{"compound": "Mg2SiO4", "space_group": "Fd-3m", "system": "-1.6% uniaxial strain along [110]", "method": "MACE-MPA-0+D3(BJ) (machine-learned potential)", "E(ε) − E(0) [meV/atom]": 2.302, "axial stress under uniaxial loading (tensile positive) [GPa]": -4.908}
{"compound": "6H-CdI2", "space_group": "P-3m1", "system": "-1.5% equibiaxial strain in (0001)", "method": "PET-OMAD-S+D3(BJ) (machine-learned potential)", "E(ε) − E(0) [meV/atom]": 2.349, "average in-plane normal stress (+ tensile, − compressive) [GPa]": -0.806}
{"compound": "GeSi11", "space_group": "Cm", "system": "+3.6% equibiaxial strain in (001)", "method": "Tersoff (force field)", "E(ε) − E(0) [meV/atom]": 26.04, "average in-plane normal stress (+ tensile, − compressive) [GPa]": 5.529}
{"compound": "MoSSe", "space_group": "P-6m2", "system": "-0.8% equibiaxial strain in (0001)", "method": "GFN1-xTB (tight binding)", "remark": "doubtful: it relaxed to a cell whose proportions differ from the given one's by over 8%", "E(ε) − E(0) [meV/atom]": 1.299, "average in-plane normal stress (+ tensile, − compressive) [GPa]": -1.396}
{"compound": "argutite (GeO2)", "system": "-0.8% equibiaxial strain in (001)", "method": "rigid-ion Morse (force field)", "E(ε) − E(0) [meV/atom]": 1.952, "average in-plane normal stress (+ tensile, − compressive) [GPa]": -4.214}
{"compound": "Sc4AlN5 (scandium aluminum nitride)", "space_group": "Immm", "system": "+3% equibiaxial strain in (001)", "method": "r2SCAN", "E(ε) − E(0) [meV/atom]": 29.38, "average in-plane normal stress (+ tensile, − compressive) [GPa]": 13.87}
{"compound": "GaAl3O6", "space_group": "R3", "system": "+6.75% shear strain between [1-100] and [11-20]", "method": "PBE", "E(ε) − E(0) [meV/atom]": 17.32, "shear stress σs [GPa]": 9.025}
{"compound": "Fe3Co3S8 (iron cobalt sulfide)", "space_group": "R-3m", "system": "+1.5% equibiaxial strain in (0001)", "method": "SevenNet-0 (machine-learned potential)", "E(ε) − E(0) [meV/atom]": 2.666, "average in-plane normal stress (+ tensile, − compressive) [GPa]": 1.937}